At the r2SCAN meta-GGA level, interstitial Ag in MgZnO2 (Pmc21) (an ordered alloy) (remark: a lower state may be missing; the spin is unsure) shows an unpaired-spin count for q = +2 of 1, an unpaired-spin count for q = +1 of 0.0 and a m_loc(Ag), q = +2, PAW-sphere projection of 0.34 μ_B.